With transition-state theory on optB88-vdW//r2SCAN+rVV10 (no better than guessing on published processes), we obtain for the initial uptake of bis(2,4-dimethylpentadienyl)ruthenium with no inhibitor on OH-terminated amorphous WO₃ (4.1 groups/nm², a model for natively oxidized W) compared to OH-terminated amorphous SiO₂ (4.1 groups/nm²) (precursor at 10 Pa) (remark: r2SCAN+rVV10 missed its lab check on sticking probabilities; first steps on ideal surfaces, not a film's selectivity; one patch of a glass that a learned potential made; the limits are for a further step that takes 1 s or no time; the slab has a lower form; this approach missed its lab check on selectivity; uptake on SiO2 is rough) a lower limit of log10 of the uptake rate on oxidized W over that on SiO₂ at 150 °C of 0.0 and an upper limit of log10 of the uptake rate on oxidized W over that on SiO₂ at 150 °C of 6.0.